DFT results

Calculations on BaSr3H4N4 (space group Imm2) with GGA-PBEsol yield an electron effective mass m* of 0.31 m_e.
Calculations on LiMg2GaS4 (space group I-42m) with r²SCAN yield an electron effective mass m* of 0.33 m_e.
With optB86b-vdW, we obtain for HgGaAlTe3Se (space group P1) (remark: doubtful) an electron effective mass m* of 0.11 m_e.
With vdW-DF2, we obtain for Sc4Ga3N7 (space group R-3m) an electron effective mass m* of 0.32 m_e.
Calculations on Rb2ZrCl2I4 (space group C2/m) with r²SCAN (remark: doubtful) yield an electron effective mass m* of 1.62 m_e.
Calculations on AlGeTe3 (space group P-31m) with rVV10 yield an electron effective mass m* of 0.08 m_e.
With r2SCAN+D3(BJ), we obtain for diphosphorus trisulfide (space group P-1) an electron effective mass m* of 1.03 m_e.
Calculations on Pb3Cl3I2Br (space group R3) with mTASK yield an electron effective mass m* of 0.63 m_e.
With TASK, we obtain for Ba2AuP (space group Fm-3m) an electron effective mass m* of 0.21 m_e.
With HSE, we obtain for K2Lu4TaNbO12 (space group Cm) (remark: doubtful) an electron effective mass m* of 2.68 m_e.
With r²SCAN, we obtain for KSeO2H (space group P21/m) (remark: doubtful) an electron effective mass m* of 1.23 m_e.
With r²SCAN, we obtain for K3RbAu2P2 (space group Pm) an electron effective mass m* of 0.33 m_e.
Calculations on GdInO3 (space group R-3c) with GGA-PBEsol yield an electron effective mass m* of 0.39 m_e.
Calculations on LiTaOsSn (space group F-43m) with GGA-PBEsol yield an electron effective mass m* of 0.42 m_e.
Calculations on Zn2HfTiN4 (space group P2/m) with GGA-PBEsol yield an electron effective mass m* of 0.70 m_e.
With HSE12s, we obtain for Pb2SSe (space group C2/m) (remark: doubtful) an electron effective mass m* of 0.15 m_e.
With rMS-RPBEl, we obtain for CsLiH4N2 (space group Pm) an electron effective mass m* of 0.48 m_e.
Calculations on ZnHg3W2O8 (space group P1) with r²SCAN yield an electron effective mass m* of 1.20 m_e.
Calculations on Ga2Al3N5 (space group R3m) with r²SCAN yield an electron effective mass m* of 0.25 m_e.
With mBEEF, we obtain for RbKTl2Cl4 (space group P2/m) an electron effective mass m* of 0.57 m_e.
Calculations on NaAgTe (space group P63/mmc) with WC (remark: doubtful: the gap is so narrow that the bands may be inverted) yield an electron effective mass m* of 0.03 m_e.
With r²SCAN, we obtain for CdZn2Se2Te (space group P3m1) an electron effective mass m* of 0.09 m_e.
With r²SCAN, we obtain for Cs2SeF2Br2Cl2 (space group Fmmm) an electron effective mass m* of 0.72 m_e.
With r2SCAN+D3(BJ), we obtain for Li5InO4 (space group C2/m) an electron effective mass m* of 0.56 m_e.